Simulation summary

tetragonal P42/nmc Hf$_{0.5}$Zr$_{0.5}$O$_2$ with La substituting 12.5% of the cation sites and charge-compensating vacancies on 3.12% of the O sites, lattice-matched to the polar phase's (001) plane under 0% biaxial strain, own minimum-energy orientation, cation disorder from a single Hf$_{14}$Zr$_{14}$La$_4$O$_{62}$ SQS / r²SCAN+rVV10 (remark: the tetragonal cell is distorted, and is tetragonal only on average) / mean in-plane stress (tensile positive): 1.8 GPa
wurtzite ZnO alloyed with Cd at 25% of the cation sites, (0001) film, ε$_{xx}$ = ε$_{yy}$ = -1%, single SQS cell (Zn$_{36}$Cd$_{12}$O$_{48}$) / r²SCAN+rVV10 / mean in-plane stress (tensile positive): -1.7 GPa